## SnSi2 (space group P6/mmm)
GGA-PBEsol results
volume: 19.3 Å³ per atom

## LaMnAl6 (space group P4/mmm, #123), lattice fixed to that of SrMnAl6
DFT-LDA results
net magnetic moment: 0.27 μB per atom

## Rb4AgH5 (space group R-3m)
r2SCAN meta-GGA results
mean electron effective mass: 0.52 electron masses

## Sr3Au2Sn3Pb (space group P1, #1), Cm atomic arrangement with 67% mixed pairs
r2SCAN meta-GGA results
remark: doubtful: this method may have relaxed the cell to another structure than the given one
density of states within about 0.4 eV of the Fermi level: 0.404 states/eV per atom
energy relative to the Cm order with 33% unlike pairs: -10.06 meV/atom

## Nb2Mo2AgCu3 (space group P4mm, #99)
DFT-LDA results
density of states within about 0.2 eV of the Fermi level: 0.802 states/eV per atom

## W (space group Im-3m), -2.25% uniaxial strain along [111], other dimensions held
SCAN+rVV10 results
remark: doubtful
energy relative to the unstrained cell: 15.34 meV/atom

## Zr2FeRh (space group P4/mmm, #123)
mBEEF results
net magnetic moment: 0.21 μB per atom

## YCuP2Se6 (space group P-31c, #163)
HSE06+D3(BJ) results
calculated band gap: 1.82 eV